When BaPbTa2S6 in P4/mmm is calculated with vdW-DF3-opt1 (remark: doubtful), the density of states within about 0.2 eV of the Fermi level is 0.314 states/eV per atom.
We ran r²SCAN on Cu3Au-type HfIr3 and found that its density of states within about 0.2 eV of the Fermi level is 0.663 states/eV per atom, its mean Fermi velocity is 5.067 10⁵ m/s, its shear modulus (Hill average) is 168.9 GPa, its Young's modulus (Hill average) is 426.7 GPa, its elastic constant C11 is 449.0 GPa and its elastic constant C12 is 226.1 GPa.
When Nb3GeO6 in P6322 is calculated with MS2, the theoretical band gap is 0.0 eV.
We ran HSE on Sc10FeRu in P-1 and found that its formation energy is -0.1 eV per atom.
When La2LuScO6 in P-6m2 is calculated with SevenNet-0 (machine-learned potential), the volume is 19 Å³ per atom.
When α-B2O3 (-3% uniaxial strain along [0001]) is calculated with r²SCAN, the electron effective mass is 1.66 electron masses.
We ran HSE on Mg5ZnSTe5 in P3m1 (remark: doubtful: it includes the strain energy of another functional's geometry) and found that its formation energy is -1.0 eV per atom.
When kesterite Ag2ZnSiS4 (-3% biaxial strain in the (001) plane) is calculated with SevenNet-l3i5 (machine-learned potential), the energy relative to the unstrained cell is 7.584 meV/atom and the mean in-plane stress, positive in tension is -1.928 GPa.
When MoRh2Co in Cmcm is calculated with GGA-PBEsol, the lattice constant a is 5.324 Å, the lattice constant b is 9.227 Å, the lattice constant c is 4.221 Å, the density is 11.55 g/cm³ and the mean distance to the nearest neighbour is 2.590 Å.
We ran SevenNet-0 (machine-learned potential) on Zr3Ga in Pm-3m and found that its bulk modulus is 101 GPa.
We ran r²SCAN on Cd2In3MnS8 in R-3m and found that its volume is 22 Å³ per atom.
We ran HSE on LiCa2AgCl6 in R3 and found that its onset of strong absorption (10 per μm) is 6.825 eV, its reflectance at 589 nm is 6.930 %, its refractive index at 589 nm is 1.715, its extinction coefficient at 589 nm is 0.000, its refractive index at 193 nm is 2.117 and its extinction coefficient at 193 nm is 0.103.
We ran PBEsol+D3 on ZnO in F-43m (+3.38% shear strain between [110] and [001]) and found that its energy relative to the unstrained cell is 2.101 meV/atom and its shear stress is 1.923 GPa.
When Cr2RhCu in P4/mmm is calculated with HSE12, the magnetic moment is 0.0 μB per atom.
When Y4Cu2ZnGa in R-3m is calculated with HSE, the density of states within about 0.2 eV of the Fermi level is 0.515 states/eV per atom.
We ran r²SCAN on BaCo3O4 in Cmmm and found that its density of states within about 0.2 eV of the Fermi level is 0.595 states/eV per atom, its spin polarisation near the Fermi level is -70.90 % and its largest spin moment on one atom is 1.700 μB.
When Na2CdSiS4 in I-42m is calculated with GGA-PBEsol, the formation energy is -0.9 eV per atom.
We ran LDA on ZrSeTe in P1 and found that its density of states within about 0.4 eV of the Fermi level is 0.245 states/eV per atom.
When TiZr3S4Se4 in P3m1 (+0.5% uniaxial strain along [1-100]) is calculated with HSEsol, the theoretical smallest direct gap is 0.965 eV.
When MgCu2SiS4 in I-42m is calculated with GGA-PBEsol, the lowest optical phonon at the zone centre (negative if imaginary) is 83.31 cm⁻¹.
We ran MN12-L on YAu4Hg2 in I4/mmm and found that its density of states within about 0.2 eV of the Fermi level is 0.396 states/eV per atom.
In the lab, unstrained Bi2Se3 (R-3m) shows a hole mass of 0.25 m_e (cyclotron mass, B perpendicular to c). When Bi2Se3 in P31c (+2% biaxial strain in the (10-10) plane, other dimensions held) is calculated with r²SCAN (remark: doubtful), the hole mass (harmonic mean over directions) is 1.232 m_e.
When Cu2InMnSe4 in I-42m is calculated with MS-PBEl (remark: doubtful: it includes the strain energy of another functional's geometry), the formation energy is -0.4 eV per atom.
When Pb2CdSnS4 in Pmm2 is calculated with SevenNet-0 (machine-learned potential), the formation energy is -0.5 eV per atom.